Relaxed structures from a DFT study of CoCl2 adsorbed on Al/Co-terminated CoAl(110) precovered with 17.6 Co per nm²

They can include metastable forms and reference structures, such as a clean host or a free molecule. Learned potentials proposed many of the starting structures, and made any amorphous part.

A slab (Al32Cl2Co49, net moment 34.2 μB), relaxed in rev-vdW-DF2 with the first 32 atoms held:
83
Lattice="9.8332 0 0 -3.2777 9.2708 0 0 0 25" pbc="T T F"
Al 0 0 6
Co 2.458 0 6
Al 4.917 0 6
Co 7.375 0 6
Co -0.819 2.318 6
Al 1.639 2.318 6
Co 4.097 2.318 6
Al 6.555 2.318 6
Al -1.639 4.635 6
Co 0.819 4.635 6
Al 3.278 4.635 6
Co 5.736 4.635 6
Co -2.458 6.953 6
Al 0 6.953 6
Co 2.458 6.953 6
Al 4.917 6.953 6
Co 0.819 1.159 8.007
Al 3.278 1.159 8.007
Co 5.736 1.159 8.007
Al 8.194 1.159 8.007
Al 0 3.477 8.007
Co 2.458 3.477 8.007
Al 4.917 3.477 8.007
Co 7.375 3.477 8.007
Co -0.819 5.794 8.007
Al 1.639 5.794 8.007
Co 4.097 5.794 8.007
Al 6.555 5.794 8.007
Al -1.639 8.112 8.007
Co 0.819 8.112 8.007
Al 3.278 8.112 8.007
Co 5.736 8.112 8.007
Co -0.814 2.317 10.011
Al 1.64 2.316 10.011
Co 4.099 2.319 9.99
Al 6.563 2.312 9.991
Al -1.634 4.64 10.012
Co 0.815 4.639 10.024
Al 3.271 4.64 10.011
Co 5.735 4.633 9.99
Co -2.45 6.96 10.033
Al -0.006 6.957 10.039
Co 2.453 6.956 10.024
Al 4.919 6.952 10.011
Al -3.268 9.264 10.029
Co -0.824 9.261 10.033
Al 1.636 9.265 10.012
Co 4.099 9.265 10.011
Al 8.225 1.137 12.009
Al 3.299 1.191 11.992
Co 5.76 1.166 12.013
Al 0.01 3.461 12.037
Co 2.453 3.479 12.05
Al 4.915 3.478 11.969
Co 7.376 3.451 12.013
Al 1.627 5.803 12.037
Co 4.093 5.799 12.05
Al 6.533 5.763 11.992
Al 3.296 8.108 12.037
Co 0.857 1.159 12.063
Co -0.84 5.785 12.088
Co 0.821 8.135 12.088
Co 5.748 8.076 12.063
Al -1.624 8.101 12.175
Co 4.25 2.334 13.943
Co 5.772 4.486 13.943
Co 5.146 0.002 13.983
Co -0.709 2.186 14.001
Co 6.677 2.232 13.967
Co 8.269 4.419 13.983
Co 0.851 4.621 14.006
Co 3.311 4.612 13.974
Co 2.482 6.928 14.006
Co -3.186 9.206 13.977
Co 4.258 9.21 14.001
Co 2.849 0.117 14.078
Co 1.717 2.351 14.066
Co 7.395 6.546 14.078
Co 0.008 6.947 14.063
Co 4.911 6.869 14.066
Co -1.725 8.173 15.523
Cl 2.2 1.061 16.079
Cl 6.289 6.843 16.079

A slab (Al32Cl2Co49, net moment 33.9 μB), relaxed in rev-vdW-DF2 with the first 32 atoms held:
83
Lattice="9.8332 0 0 -3.2777 9.2708 0 0 0 25" pbc="T T F"
Al 0 0 6
Co 2.458 0 6
Al 4.917 0 6
Co 7.375 0 6
Co -0.819 2.318 6
Al 1.639 2.318 6
Co 4.097 2.318 6
Al 6.555 2.318 6
Al -1.639 4.635 6
Co 0.819 4.635 6
Al 3.278 4.635 6
Co 5.736 4.635 6
Co -2.458 6.953 6
Al 0 6.953 6
Co 2.458 6.953 6
Al 4.917 6.953 6
Co 0.819 1.159 8.007
Al 3.278 1.159 8.007
Co 5.736 1.159 8.007
Al 8.194 1.159 8.007
Al 0 3.477 8.007
Co 2.458 3.477 8.007
Al 4.917 3.477 8.007
Co 7.375 3.477 8.007
Co -0.819 5.794 8.007
Al 1.639 5.794 8.007
Co 4.097 5.794 8.007
Al 6.555 5.794 8.007
Al -1.639 8.112 8.007
Co 0.819 8.112 8.007
Al 3.278 8.112 8.007
Co 5.736 8.112 8.007
Co 2.452 0.005 10.009
Co 7.378 0.003 10.017
Al 9.827 0.002 10.012
Co -0.821 2.319 10.026
Al 1.635 2.322 10.012
Co 4.099 2.322 10.017
Al 6.561 2.326 10.024
Co 0.818 4.631 10.017
Al 3.282 4.631 10.012
Co 5.737 4.635 10.025
Al 8.189 4.627 10.024
Co 2.465 6.949 10.009
Al 0.001 6.955 9.993
Al 4.922 6.951 10.012
Co 7.371 6.95 10.017
Al 1.638 9.269 9.993
Co 5.718 1.133 11.999
Co 0.81 1.165 12.045
Al 3.271 1.156 12.013
Co -0.802 5.82 11.999
Al 1.645 5.797 12.013
Co 4.106 5.788 12.045
Al -1.638 8.119 12.013
Co 0.819 8.112 12.016
Al 3.277 8.105 12.013
Al 8.185 1.174 12.068
Al -0.018 3.48 12.068
Co 2.458 3.477 12.056
Al 4.934 3.473 12.068
Co 7.375 3.476 12.099
Al 6.564 5.779 12.068
Co 5.736 8.112 12.056
Co 2.448 0.008 13.986
Co 9.814 -0.001 13.977
Co 6.442 2.157 13.996
Co 1.634 2.336 13.977
Co 4.046 2.273 13.99
Co 3.284 4.617 13.976
Co 0.871 4.68 13.99
Co -1.526 4.796 13.996
Co 2.469 6.946 13.986
Co -2.433 7.017 13.99
Co 0.024 6.987 13.969
Co 4.936 6.953 13.977
Co 1.615 9.237 13.969
Co 4.072 9.207 13.99
Co -0.788 2.296 14.12
Co 5.706 4.656 14.12
Co 7.379 3.474 15.572
Cl -0.787 2.296 16.391
Cl 5.711 4.651 16.39

A slab (Al32Cl2Co49, net moment 34.3 μB), relaxed in rev-vdW-DF2 with the first 32 atoms held:
83
Lattice="9.8332 0 0 -3.2777 9.2708 0 0 0 25" pbc="T T F"
Al 0 0 6
Co 2.458 0 6
Al 4.917 0 6
Co 7.375 0 6
Co -0.819 2.318 6
Al 1.639 2.318 6
Co 4.097 2.318 6
Al 6.555 2.318 6
Al -1.639 4.635 6
Co 0.819 4.635 6
Al 3.278 4.635 6
Co 5.736 4.635 6
Co -2.458 6.953 6
Al 0 6.953 6
Co 2.458 6.953 6
Al 4.917 6.953 6
Co 0.819 1.159 8.007
Al 3.278 1.159 8.007
Co 5.736 1.159 8.007
Al 8.194 1.159 8.007
Al 0 3.477 8.007
Co 2.458 3.477 8.007
Al 4.917 3.477 8.007
Co 7.375 3.477 8.007
Co -0.819 5.794 8.007
Al 1.639 5.794 8.007
Co 4.097 5.794 8.007
Al 6.555 5.794 8.007
Al -1.639 8.112 8.007
Co 0.819 8.112 8.007
Al 3.278 8.112 8.007
Co 5.736 8.112 8.007
Al 0.007 0.004 10.008
Co 2.464 0.002 10.019
Co 7.369 0.001 10.018
Al 1.645 2.317 10.021
Co 4.096 2.313 10.026
Al 6.55 2.318 10.008
Co 9.01 2.313 10.002
Al -1.636 4.638 10.009
Co 0.823 4.637 10.01
Al 3.272 4.627 10.023
Co 5.731 4.635 10.018
Co -2.453 6.954 10.009
Al 0.007 6.952 10.018
Co 2.46 6.952 10.02
Al 4.92 6.959 9.996
Al 1.635 9.266 10.024
Al 8.201 1.152 12.013
Al -0.004 3.449 11.985
Al 4.904 3.471 12.049
Co 7.371 3.469 12.034
Co 4.115 5.822 12.005
Al 6.571 5.793 12.012
Al -1.631 8.104 12.016
Al 3.277 8.11 12.047
Co 5.746 8.112 12.028
Co 0.832 1.157 12.058
Al 3.278 1.168 12.069
Co 5.735 1.164 12.055
Co 2.442 3.462 12.087
Co -0.8 5.795 12.054
Al 1.659 5.796 12.058
Co 0.818 8.092 12.08
Co 0.736 4.553 13.935
Co 3.453 4.676 13.944
Co 7.425 0.005 13.993
Co -0.8 2.294 13.973
Co 6.601 2.312 13.984
Co 5.801 4.639 13.987
Co 8.204 4.596 13.967
Co -2.419 6.927 13.986
Co 4.983 6.961 13.969
Co -3.259 9.233 13.98
Co -0.79 9.175 13.977
Co 1.69 9.265 13.974
Co 1.6 2.189 14.12
Co 4.188 2.257 14.102
Co 0.014 6.896 14.077
Co 2.552 6.931 14.098
Co 2.128 4.474 15.704
Cl 2.851 2.428 16.092
Cl 1.428 6.555 16.113

A slab (Al32Cl2Co49, net moment 33.9 μB), relaxed in rev-vdW-DF2 with the first 32 atoms held:
83
Lattice="9.8332 0 0 -3.2777 9.2708 0 0 0 25" pbc="T T F"
Al 0 0 6
Co 2.458 0 6
Al 4.917 0 6
Co 7.375 0 6
Co -0.819 2.318 6
Al 1.639 2.318 6
Co 4.097 2.318 6
Al 6.555 2.318 6
Al -1.639 4.635 6
Co 0.819 4.635 6
Al 3.278 4.635 6
Co 5.736 4.635 6
Co -2.458 6.953 6
Al 0 6.953 6
Co 2.458 6.953 6
Al 4.917 6.953 6
Co 0.819 1.159 8.007
Al 3.278 1.159 8.007
Co 5.736 1.159 8.007
Al 8.194 1.159 8.007
Al 0 3.477 8.007
Co 2.458 3.477 8.007
Al 4.917 3.477 8.007
Co 7.375 3.477 8.007
Co -0.819 5.794 8.007
Al 1.639 5.794 8.007
Co 4.097 5.794 8.007
Al 6.555 5.794 8.007
Al -1.639 8.112 8.007
Co 0.819 8.112 8.007
Al 3.278 8.112 8.007
Co 5.736 8.112 8.007
Co 2.46 -0.001 10.026
Co -0.813 2.313 10.008
Al 1.644 2.315 10.012
Co 4.093 2.315 10.017
Al 6.556 2.32 9.993
Co 0.823 4.639 10.017
Al 3.272 4.638 10.012
Co 5.729 4.64 10.008
Al 8.193 4.634 9.992
Co -2.457 6.958 10.017
Al 0.005 6.962 10.024
Co 2.457 6.955 10.025
Al 4.912 6.958 10.013
Al -3.274 9.267 10.012
Al 1.633 9.263 10.025
Co 4.095 9.267 10.017
Co 0.828 1.153 12.045
Co 5.755 1.185 11.999
Al 8.201 1.163 12.013
Al -0.001 3.469 12.011
Al 4.916 3.485 12.012
Co 7.374 3.477 12.016
Co -0.839 5.769 11.999
Co 4.087 5.802 12.046
Al 6.548 5.792 12.012
Al 3.287 1.143 12.069
Co 2.457 3.476 12.055
Al 1.629 5.809 12.068
Al -1.622 8.109 12.068
Co 0.819 8.111 12.099
Al 3.259 8.116 12.068
Co 5.735 8.113 12.055
Co 7.426 0.045 13.991
Co 5.03 0.164 13.996
Co -0.809 2.312 13.985
Co 1.659 2.318 13.977
Co 4.12 2.386 13.989
Co 6.578 2.353 13.968
Co 0.79 4.572 13.988
Co 3.255 4.636 13.976
Co 5.722 4.644 13.985
Co 8.167 4.603 13.968
Co -0.117 6.794 13.995
Co 7.321 6.91 13.99
Co 4.909 6.972 13.976
Co 6.559 9.256 13.976
Co 2.425 0.022 14.118
Co 2.485 6.934 14.12
Co 0.817 8.112 15.569
Cl 2.439 0.033 16.388
Cl 2.477 6.929 16.392

A slab (Al32Cl2Co49, net moment 33.9 μB), relaxed in rev-vdW-DF2 with the first 32 atoms held:
83
Lattice="9.8332 0 0 -3.2777 9.2708 0 0 0 25" pbc="T T F"
Al 0 0 6
Co 2.458 0 6
Al 4.917 0 6
Co 7.375 0 6
Co -0.819 2.318 6
Al 1.639 2.318 6
Co 4.097 2.318 6
Al 6.555 2.318 6
Al -1.639 4.635 6
Co 0.819 4.635 6
Al 3.278 4.635 6
Co 5.736 4.635 6
Co -2.458 6.953 6
Al 0 6.953 6
Co 2.458 6.953 6
Al 4.917 6.953 6
Co 0.819 1.159 8.007
Al 3.278 1.159 8.007
Co 5.736 1.159 8.007
Al 8.194 1.159 8.007
Al 0 3.477 8.007
Co 2.458 3.477 8.007
Al 4.917 3.477 8.007
Co 7.375 3.477 8.007
Co -0.819 5.794 8.007
Al 1.639 5.794 8.007
Co 4.097 5.794 8.007
Al 6.555 5.794 8.007
Al -1.639 8.112 8.007
Co 0.819 8.112 8.007
Al 3.278 8.112 8.007
Co 5.736 8.112 8.007
Co 2.459 -0.001 10.032
Co 7.376 0.002 10.018
Co -0.813 2.313 10.021
Al 1.643 2.317 10.015
Co 4.092 2.314 10.012
Al 6.561 2.32 9.983
Co 0.818 4.634 10.018
Al 3.268 4.631 10.01
Co 5.73 4.64 10.002
Al 8.194 4.629 9.983
Co 2.464 6.949 10.032
Co -2.456 6.959 10.012
Al 0.015 6.964 10.03
Al 4.917 6.964 10.011
Al -3.276 9.267 10.015
Al 1.634 9.254 10.03
Co 0.839 1.145 12.04
Co 5.759 1.202 11.973
Al 4.924 3.485 12.004
Co 7.385 3.469 11.998
Co -0.852 5.758 11.973
Co 4.089 5.8 12.018
Al 6.55 5.785 12.004
Al 3.31 1.131 12.063
Al 8.204 1.144 12.057
Al 0.017 3.473 12.056
Co 2.462 3.46 12.059
Al 1.608 5.769 12.069
Al -1.602 8.091 12.063
Co 0.843 8.095 12.138
Al 3.291 8.15 12.069
Co 5.753 8.114 12.059
Co 6.673 2.328 13.943
Co 8.223 4.521 13.943
Co 5.143 0.225 14.029
Co -0.706 2.238 14.012
Co 1.744 2.191 13.99
Co 4.153 2.362 13.986
Co 3.364 4.63 13.965
Co 5.804 4.587 13.986
Co -0.138 6.666 14.03
Co 2.527 6.904 13.979
Co 4.95 6.873 13.965
Co 7.351 6.886 13.986
Co -3.122 9.215 13.991
Co 0.992 4.458 14.12
Co -0.642 9.146 14.1
Co 4.323 9.167 14.121
Co 1.04 7.956 15.481
Cl 0.436 5.722 16.096
Cl 2.946 9.269 16.096
